Computed values

Ti8C3O3N in R-3m, rhombohedral was studied in DFT (r2SCAN), where its ħω_p (intraband, unscreened) equals 3.30 eV, its lowest principal unscreened plasma frequency equals 2.63 eV, its lowest volume plasmon energy Ep equals 11.66 eV, its Q_LSP (−ε′/ε″) at 633 nm equals 0.31, its total solar absorptance of an opaque surface equals 40 % and its visible light transmission (VLT) through a 10 nm film equals 33 %.
La3Ni2Si3 in Cmcm, orthorhombic was studied in DFT (r2SCAN), where its ħω_p (intraband, unscreened) equals 2.78 eV, its lowest principal unscreened plasma frequency equals 2.21 eV, its lowest volume plasmon energy Ep equals 13.93 eV, its total solar absorptance of an opaque surface equals 48 %, its visible light transmission (VLT) through a 10 nm film equals 25 % and its bandwidth of hyperbolic dispersion equals 0.00 eV.
YNiPd in Imma was studied in DFT (r2SCAN), where its ħω_p (intraband, unscreened) equals 3.32 eV, its lowest volume plasmon energy Ep equals 10.31 eV, its Q_LSP (−ε′/ε″) at 633 nm equals 0.28, its total solar absorptance of an opaque surface equals 37 %, its visible light transmission (VLT) through a 10 nm film equals 21 % and its bandwidth of hyperbolic dispersion equals 0.00 eV.
Within DFT (r2SCAN), Dy in Im-3m is found to have a ħω_p (intraband, unscreened) of 4.73 eV, a lowest volume plasmon energy Ep of 5.81 eV, a total solar absorptance of an opaque surface of 45 %, a visible light transmission (VLT) through a 10 nm film of 32 % and an average interband contribution to Im(ε) in the 800–2500 nm range of 13.
Co3CuAl4 in P4/mmm, tetragonal was studied in DFT (r2SCAN), where its ħω_p (intraband, unscreened) equals 3.96 eV, its Q_LSP (−ε′/ε″) at 633 nm equals 0.15, its total solar absorptance of an opaque surface equals 44 %, its visible light transmission (VLT) through a 10 nm film equals 34 % and its average interband contribution to Im(ε) in the 800–2500 nm range equals 34.
Within DFT (r2SCAN), Rh2GeSb in P21/m, monoclinic is found to have a ħω_p (intraband, unscreened) of 3.64 eV, a lowest principal unscreened plasma frequency of 2.50 eV, a lowest volume plasmon energy Ep of 19.62 eV, a total solar absorptance of an opaque surface of 49 %, a visible light transmission (VLT) through a 10 nm film of 22 % and a bandwidth of hyperbolic dispersion of 0.00 eV.
CeOs2 in Fd-3m was studied in DFT (r2SCAN), where its ħω_p (intraband, unscreened) equals 2.32 eV, its lowest volume plasmon energy Ep equals 14.97 eV, its Q_LSP (−ε′/ε″) at 633 nm equals 0.16, its total solar absorptance of an opaque surface equals 33 %, its visible light transmission (VLT) through a 10 nm film equals 15 % and its average interband contribution to Im(ε) in the 800–2500 nm range equals 83.
Zr2NbFe5B2 in P4/mbm was studied in DFT (r2SCAN), where its ħω_p (intraband, unscreened) equals 2.56 eV, its lowest volume plasmon energy Ep equals 20.37 eV, its total solar absorptance of an opaque surface equals 44 %, its visible light transmission (VLT) through a 10 nm film equals 12 %, its bandwidth of hyperbolic dispersion equals 0.00 eV and its average interband contribution to Im(ε) in the 800–2500 nm range equals 22.
Within DFT (r2SCAN), TaVC in P3m1 is found to have a ħω_p (intraband, unscreened) of 2.93 eV, a lowest principal unscreened plasma frequency of 2.85 eV, a lowest volume plasmon energy Ep of 11.81 eV, a total solar absorptance of an opaque surface of 44 %, a visible light transmission (VLT) through a 10 nm film of 20 % and a bandwidth of hyperbolic dispersion of 0.00 eV.
ScNiRhIr in Pmmm, orthorhombic was studied in DFT (r2SCAN), where its ħω_p (intraband, unscreened) equals 5.70 eV, its lowest principal unscreened plasma frequency equals 5.27 eV, its lowest volume plasmon energy Ep equals 11.76 eV, its Q_LSP (−ε′/ε″) at 633 nm equals 0.29, its total solar absorptance of an opaque surface equals 33 % and its visible light transmission (VLT) through a 10 nm film equals 20 %.
Within DFT (r2SCAN), Ba2Au4Sn3Bi in P-4m2, tetragonal is found to have a ħω_p (intraband, unscreened) of 4.19 eV, a lowest principal unscreened plasma frequency of 2.80 eV, a lowest volume plasmon energy Ep of 10.89 eV, a Q_LSP (−ε′/ε″) at 633 nm of 0.29, a total solar absorptance of an opaque surface of 39 % and a visible light transmission (VLT) through a 10 nm film of 34 %.
Within DFT (r2SCAN), Y3IrAu2 in P4/mmm, tetragonal is found to have a ħω_p (intraband, unscreened) of 5.35 eV, a lowest principal unscreened plasma frequency of 4.54 eV, a lowest volume plasmon energy Ep of 12.02 eV, a Q_LSP (−ε′/ε″) at 633 nm of 0.41, a total solar absorptance of an opaque surface of 38 % and a visible light transmission (VLT) through a 10 nm film of 51 %.
Sc4PdAl12 in Im-3m was studied in DFT (r2SCAN), where its ħω_p (intraband, unscreened) equals 2.89 eV, its lowest volume plasmon energy Ep equals 15.59 eV, its Q_LSP (−ε′/ε″) at 633 nm equals 0.09, its total solar absorptance of an opaque surface equals 38 %, its visible light transmission (VLT) through a 10 nm film equals 18 % and its average interband contribution to Im(ε) in the 800–2500 nm range equals 46.
ErCuSb2 in P4/nmm, tetragonal was studied in DFT (r2SCAN), where its ħω_p (intraband, unscreened) equals 5.09 eV, its lowest principal unscreened plasma frequency equals 2.40 eV, its lowest volume plasmon energy Ep equals 15.49 eV, its total solar absorptance of an opaque surface equals 45 %, its visible light transmission (VLT) through a 10 nm film equals 26 % and its bandwidth of hyperbolic dispersion equals 0.00 eV.
Sc5RhAg4 in P4/mmm, tetragonal was studied in DFT (r2SCAN), where its ħω_p (intraband, unscreened) equals 4.99 eV, its lowest principal unscreened plasma frequency equals 4.29 eV, its lowest volume plasmon energy Ep equals 11.37 eV, its Q_LSP (−ε′/ε″) at 633 nm equals 0.38, its total solar absorptance of an opaque surface equals 41 % and its visible light transmission (VLT) through a 10 nm film equals 53 %.
Hf2Ir3Zn2 in C2/m, monoclinic was studied in DFT (r2SCAN), where its ħω_p (intraband, unscreened) equals 3.89 eV, its lowest principal unscreened plasma frequency equals 3.73 eV, its lowest volume plasmon energy Ep equals 14.01 eV, its total solar absorptance of an opaque surface equals 49 %, its visible light transmission (VLT) through a 10 nm film equals 22 % and its bandwidth of hyperbolic dispersion equals 0.00 eV.